DFT results

* one He atom on free-standing monolayer h-BN with a four-atom hole (one N and its three neighbours) whose 6 rim atoms are replaced by O: HSE06-D3(BJ) on r2SCAN+rVV10 geometries (remark: r2SCAN+rVV10 missed its lab check on the few such cases measured) physical adsorption energy (negative = energetically favorable) -0.025 eV
* C2H6(ads) on Al3Ti(110) with Al termination: optB88-vdW//rev-vdW-DF2 (remark: the same calculation in rev-vdW-DF2 missed its lab check on binding energies) harmonic ΔG_ads at 200 °C, 10 Pa 0.68 eV, harmonic ΔG_ads at 300 °C, 10 Pa 0.86 eV, harmonic ΔG_ads at 400 °C, 10 Pa 1.04 eV
* RuO(CH3)F3/Ru(0001): r2SCAN+rVV10//rev-vdW-DF2 (remark: the same calculation in rev-vdW-DF2 missed its lab check) reaction energy of formation from solid ruthenium and the gases CH4, HF, H2O and H2 0.02 eV
* amorphous 1:4:1 indium-gallium-zinc oxide, Ga atom (bonded to 4 O; 3.41 Å from the defect) at an O vacancy (charge 0; the missing O was bonded to 1 In and 2 Ga; nearest metals Ga at 1.3 Å, Ga at 1.7 Å, In at 2.5 Å, Ga at 3.1 Å and Ga at 3.4 Å): LAK on r2SCAN geometries (remark: such values missed their lab check; a learned potential made the glass) ⁷¹Ga C_Q 15.2 MHz